Calculations on the Nb_Hf-Si_Hf complex in monoclinic HfO2 (charge -1, spin 1, about C1 symmetry, nucleus: Nb with 7 O at 2.10 to 2.31 Å, part of the defect and with the most spin) with DD-PBE0 on HSE06 geometries (remark: not checked against measurements) yield a quadrupole coupling eQVzz/h of ⁹³Nb of -59.3 MHz.